Calculated properties

Within DFT (PBEsol), RuIr3 (I4/mmm) is found to have an e-ph resistivity at 300 K (I ∥ ab) of 5.290 uOhm cm, an e-ph resistivity at 300 K (I ∥ c) of 5.480 uOhm cm, an electron-phonon coupling strength λ of 0.434 and an electronic mean free path ℓ at 300 K of 7.963 nm.

Within rVV10, Sb4Se4TeS (P2/m) (-1% biaxial strain in the (001) plane) (remark: without LO-TO splitting) is found to have an ω_max(Γ) of 194 1/cm.

aluminum monophosphide (No. 136) was studied in r2SCAN meta-GGA, where its ΔHf equals -0.68 eV per atom. In the lab, AlP (F-43m) shows a formation enthalpy of -39.8 kcal/mol (298 K).

VPt2Ag (No. 123) was studied in DFT-LDA, where its average DOS within approximately ±0.2 eV of the Fermi level equals 0.691 states/eV per atom and its average Fermi velocity equals 4.815 10⁵ m/s.

Within PET-OMat-S+D3(BJ) (machine-learned potential), ZrSn2S3Se3 (P3m1) (-0.5% biaxial strain in the (0001) plane) is found to have a lowest zone-center optical phonon frequency (negative if imaginary) of 20.22 1/cm.

Within TPSS, ordered In0.5Ga0.5 (No. 187) is found to have an average DOS within approximately ±0.2 eV of the Fermi level of 0.438 states/eV per atom and an average Fermi velocity of 13.49 10⁵ m/s.

Within r2SCAN meta-GGA, Pt4AgTiCu4 (No. 47) ((100)-plane biaxial strain: -1.5%) is found to have a longest Pt–neighbour distance in the first coordination sphere of 2.880 Å and an out-of-plane strain ε⊥ for the (100) orientation of 2.055 %.

Within HSE06 hybrid DFT, HfMgAl2 (No. 123) (cell parameters taken from HfZnAl2) is found to have an average DOS within approximately ±0.2 eV of the Fermi level of 0.216 states/eV per atom and an average Fermi velocity of 9.136 10⁵ m/s.

Within PBEsol+U, ZnAl2Se4 (P-42m) (-0.75% uniaxial strain along [110]) is found to have a lowest zone-center optical phonon frequency (negative if imaginary) of 80.56 1/cm, an orientationally averaged electronic relative permittivity εr,∞ of 6.617 and a long-wavelength index of refraction (isotropic average) of 2.572.

V2Fe (No. 164) was studied in DFT (PBEsol) (remark: without LO-TO splitting), where its ω_max(Γ) equals 317 1/cm.

Within rev-vdW-DF2, BaAl2Zn2 (No. 139) is found to have a theoretical VBM–CBM gap of 0.00 eV.

LiNaZnS2 (C2/c) was studied in r2SCAN meta-GGA, where its lowest zone-center optical phonon frequency (negative if imaginary) equals 70.92 1/cm, its orientationally averaged electronic relative permittivity εr,∞ equals 3.591 and its long-wavelength index of refraction (isotropic average) equals 1.895.

Within r2SCAN meta-GGA, InGa4As2Sb3 (No. 160) ([0001] axis strained uniaxially by -1.5%) is found to have a lowest zone-center optical phonon frequency (negative if imaginary) of 33.74 1/cm.

Ti3SeS (Cmcm) was studied in GFN1-xTB (tight binding), where its average DOS within approximately ±0.2 eV of the Fermi level equals 2.484 states/eV per atom.

Within DFT (PBEsol), ε-Au3In ((001)-plane biaxial strain: -1.5%) is found to have an average DOS within approximately ±0.2 eV of the Fermi level of 0.293 states/eV per atom, a strain energy of 4.449 meV per atom and a mean in-plane stress (negative in compression) of -2.510 GPa.

ordered Hf0.5Zr0.5Au (No. 99) was studied in MACE-MPA-0 (machine-learned potential) (remark: without LO-TO splitting), where its ω_max(Γ) equals 192 1/cm.

Within PBEsol+DMFT, Ba3NiO4 (R-3c) (+2.4% uniaxial strain along [11-20], other dimensions held) (remark: doubtful: the differences between the cells may be largely numerical noise or rounding) is found to have a theoretical VBM–CBM gap of 3.04 eV.

Within DFT (PBEsol), HfZrCSe (No. 187) is found to have a ΔHf of -1.29 eV per atom.

Within r2SCAN+D3(BJ), Mg2ZnCdSe4 (No. 82) (remark: doubtful: it includes the strain energy of another functional's geometry) is found to have a ΔHf of -1.11 eV per atom.

Within DFT (PBEsol), CoSnSi (No. 216) is found to have a volume of 15.8 Å³/atom.

Within r2SCAN meta-GGA, Hg5S2Se3 (Imm2) is found to have a crystallographic density Dx of 7.710 g/cc, an average nearest-neighbor distance of 2.592 Å, an a-axis length of 4.298 Å, a cell parameter along the b axis of 21.51 Å, a lattice parameter c of 6.077 Å and a ⟨dNN⟩ (Hg site, 4-fold coordination) of 2.634 Å.

GaAl3BP5 (No. 160) was studied in SevenNet-l3i5 (machine-learned potential), where its lowest zone-center optical phonon frequency (negative if imaginary) equals 64.60 1/cm.

SnSi3CGe3 (R3m) was studied in DFT (PBEsol), where its lowest zone-center optical phonon frequency (negative if imaginary) equals 57.96 1/cm.

Within DFT (PBEsol), Na3As (Pm-3m) is found to have a bulk elastic modulus of 12 GPa. Experiment gives Na3As (α, P63/mmc) a bulk modulus of 24.5 GPa.

NaAlP2S6 (No. 5) was studied in r2SCAN+D3(BJ), where its electron effective mass m* equals 0.61 m_0.

Within r2SCAN+D3(BJ)-ATM, LaHfNbO6 (P-31c) (+1% biaxial strain in the (0001) plane) is found to have a total (electronic + ionic) dielectric constant of 30.1.

D019 WCo3 (No. 194) ([0001] axis strained uniaxially by -2%) was studied in PBEsol+DMFT, where its theoretical VBM–CBM gap equals 0.00 eV.

Within PET-OMAD-S (machine-learned potential), Nb5VIn2 (No. 139) is found to have a volume of 17.9 Å³/atom.

Within DFT (PBEsol), AgSbSn (No. 107) is found to have a ΔHf of 0.07 eV per atom.

Within DFT-LDA, magnesium hexafluorostannate (No. 225) is found to have a bulk elastic modulus of 91 GPa.

ZrTiTe4 (P2/m) (+3.6% shear strain between [010] and [100]) was studied in LDA (VWN) (remark: doubtful), where its average DOS within approximately ±0.2 eV of the Fermi level equals 0.381 states/eV per atom.

Ca2In4S5O3 (No. 8) was studied in SevenNet-0+D3(BJ) (machine-learned potential), where its ΔHf equals -1.41 eV per atom.